According to r2SCAN+rVV10, a gain peak (mostly the Si-H stretch of SiH2 bonded to C and Ge) in the infrared difference spectrum (after less before, reacting groups only, field normal to the surface, 20 cm-1 line width) of the step SiH3CH3(g) → SiH2CH3* + H* (at the two atoms of one dimer (bare Si and bare Ge)) on clean Si(001)-(2×1) surface (supercell cross-section 2.4 nm²) (remark: the product may have lower forms) has a harmonic frequency of 2206 cm-1. At the PBEsol level, the band of the bend of OH bonded to Si (mixed with the rock of CH3 bonded to Si; Si-O stretch of OH bonded to Si; 2 modes per cell) on α-cristobalite SiO2(101) with OSi(CH3)3 and OH surface densities of 2.4 and 2.4 nm⁻², respectively (supercell cross-section 1.6 nm²) (remark: such values missed their lab check in r2SCAN+rVV10; one of several forms of this termination; less sure, as it couples to atoms that were held) shows an intensity-weighted harmonic frequency ΣI_iω_i/ΣI_i of 812 cm-1.